First-principles data

Task: estimate the LAK on r2SCAN geometries result for an O atom (bonded to 3 Ga at 1.88 to 1.94 Å) in amorphous InGaZnO4 (defect-free, quenched sample 7) (remark: such values missed their lab check; a learned potential made the glass).
Answer: C_Q(¹⁷O) 5.80 MHz